Computed values

r2SCAN run on cubic beryllium telluride (space group F-43m, no. 216), +1.5% biaxial (111) strain at constant perpendicular cell length finished: theoretical lowest direct bandgap = 3.944 eV [measured: unstrained BeTe (F-43m): smallest direct gap 4.2 eV]
r2SCAN+rVV10 run on trigonal ZnSbP (space group P3m1, no. 156), keeping the HgSbP lattice (remark: without LO-TO splitting) finished: highest phonon wavenumber at q = 0 (without LO–TO splitting) = 254 cm^-1
SevenNet-l3i5 (machine-learned potential) run on orthorhombic Pb3Ge5 (space group Pmm2, no. 25) finished: cell volume per atom = 30 Å³ per atom
r2SCAN run on tetragonal TiMo3 (space group P4/mmm, no. 123) (remark: without LO-TO splitting) finished: highest phonon wavenumber at q = 0 (without LO–TO splitting) = 302 cm^-1